Formula & Symmetry & System & Theory & Remark & Result \\
\hline
RePBr & P-6m2 & - & DFT (r2SCAN) & doubtful: it includes the strain energy of another functional's geometry & formation energy from the elements 0.3 eV/atom \\
CoPd3Si4 & Pm & (001) biaxial strain, ε = +2.4% & DFT (PBE) & doubtful: it includes the strain energy of another functional's geometry & ΔE vs. the undeformed cell 0.255 meV atom⁻¹ \\
Li2H2SeO5 & P21 & - & DFT (PBEsol) & - & conduction-band effective mass 0.75 m0 \\
SrVBi2 & I4/mmm & (001) biaxial strain, ε = -1.5% & DFT (PBEsol) & - & computed E_g 0.0 eV \\
WMo3SSe7 & - & 2D sheet, ε_biax = +1% in plane & LAK & doubtful & VBM depth below vacuum 5.7 eV \\
CsAgFCl & P4/mmm & - & DFT (PBEsol) & - & formation energy from the elements -1.3 eV/atom \\
ScZrCoGe4 & Cmcm & - & DFT (PBE) & - & formation energy from the elements -0.6 eV/atom \\
GaAl6As7 & R3m & - & DFT (r2SCAN) & - & harmonic mean of the directional hole effective masses 0.256 m0 \\